Computed values

We ran r2SCAN+U+rVV10 shifted to the HSE06 gap on (NH4)2VF5 (space group Pnma) and found that its refractive index n$_{a}$ at 589 nm is 1.50, its refractive index n$_{b}$ at 589 nm is 1.48 and its refractive index n in the crystallographic c direction at λ = 589 nm is 1.51.

We ran r2SCAN+rVV10 shifted to the HSE06 gap on orthorhombic cesium tribromide (space group Pnma) and found that its refractive index n$_{a}$ at 589 nm is 2.45, its refractive index n$_{b}$ at 589 nm is 1.67 and its refractive index n in the crystallographic c direction at λ = 589 nm is 2.33.